Calculated properties

PBE0-D3(BJ)//ωB97X-D3(BJ) run on gaseous ZnH(NEt2), name: (diethylamido)hydridozinc (remark: not checked against measurements) finished: vertical ionization energy = 7.42 eV, adiabatic ionisation energy = 7.23 eV
r2SCAN+rVV10 run on wurtzite-structure Al0.67Sc0.33N with 16.7% of its cation sites occupied by Ga, (0001) film, in-plane biaxial strain 0%, a single quasi-random Al24Sc16Ga8N48 configuration finished: mean Born effective charge of nitrogen at right angles to the c axis = -2.77 e, mean transverse (Born) effective charge Z*T of N for displacement and polarization along c = -2.93 e